Computed values

Calculations on an N atom (bonded to 2 H and C, and to Hf of the surface; donating an H bond to O) of intact adsorbed MeNH2 on hydroxylated monoclinic HfO2(-111), with 2.3 terminal OH and 2.3 bridging OH per nm² (coverage 0.76 per nm²) with PBEsol ΔSCF on r2SCAN+rVV10 geometries (remark: not checked against measurements) yield a core-level N 1s binding-energy shift (relative to N bonded to 2 H and C in gaseous MeNH2) of -0.45 eV.